Simulation summary

| Crystal | Symmetry | Case | Functional | Remark | Result | expt. |
|---|---|---|---|---|---|---|
| MnFeO2(OH) | I41/a | - | r2SCAN+U+rVV10 | - | volume per atom 10.0 Å³ per atom | - |
| Cs4Os2O3Br9 | I4/mmm | - | r2SCAN+rVV10 | the magnetic order is undecided | highest magnetic moment on any atom 1.28 μ_B; saturation magnetization 0.02 T; lowest energy among non-FM spin configurations, referenced to FM -2 meV per magnetic atom | - |
| CuIr2O6 | P42/mnm | - | r2SCAN+U+rVV10 | - | theoretical band gap 0.00 eV | - |
| aluminum antimonide AlSb | - | - | r²SCAN | - | E_form -0.27 eV/atom | formation enthalpy = -12.034 kcal/mol (298 K) |
| intermetallic Mn2CoZn | No. 136 | (310) surface plane | r²SCAN | - | WF 4.15 eV | - |
| lithium aluminum sulfide LiAlS2 | No. 33 | - | r²SCAN | - | volume per atom 19.9 Å³ per atom | - |
| In | No. 63 | - | r²SCAN | - | E_form -0.01 eV/atom | - |
| gold molybdenum nitride AuMoN | No. 164 | - | r²SCAN | - | theoretical band gap 0.00 eV | - |